Computed values

4H-BaRuO3 (P63/mmc, No. 194), point defect Sb_Ru, 1 out of 8 by r2SCAN meta-GGA (remark: doubtful: it includes the strain energy of another functional's geometry) -> energy of substitution -0.89 eV